DFT results

When VTiSrO5 (C2/c) is calculated with r2SCAN, the net magnetic moment is 0.12 μB/atom.

When Au on Si's site next to a vacancy of Si in diamond cubic Si (Fd-3m) is calculated with HSE06, the binding energy (positive if they attract) (Fermi level at the valence band's top) is 2.75 eV, the binding energy (positive if they attract) (Fermi level at mid-gap) is 3.75 eV and the binding energy (positive if they attract) (between neutral defects) is 3.18 eV.

When Li on Sr's site in Sr(SCN)2 (C2/c) is calculated with HSE06 (remark: further charges may be stable), the transition level above valence band (0/-1) is 0.72 eV and the transition level below conduction band (0/-1) is 4.29 eV.

We ran r²SCAN with HSE06 band edges on Cl on O's site in RbTmO2 (R-3m) (remark: further charges may be stable; 4f levels left out) and found that its transition level below conduction band (+1/0) is 0.04 eV.

When a Rb vacancy in rubidium cadmium chloride (RbCdCl3) (Pnma) is calculated with r²SCAN+rVV10 with HSE06 band edges (remark: further charges may be stable), the emission width at 300 K (electron capture at charge 0) is 0.71 eV.

We ran r2SCAN on the (001) surface plane of Ba2P6O17 (P2_1) (terminated by a half-occupied layer of O over O, a half-occupied layer of P, O, O, a half-occupied layer of O and O) and found that its filled surface states above valence top is 1.62 eV, its empty surface states below conduction bottom is 0.14 eV and its tensile surface stress averaged over directions is 0.2 N/m.

When ZrOTe (P4/nmm) is calculated with r²SCAN+rVV10, the exfoliation energy is 22.6 meV/Å², the exfoliation energy is 50 meV/atom and the layer ionisation energy is 5.50 eV.

We ran r2SCAN on the (101) surface plane of MnRb3H5 (I4/mcm) (terminated by a half-occupied layer of H over H and Rb) and found that its filled surface states above valence top is 0.61 eV and its tensile surface stress averaged over directions is 0.0 N/m.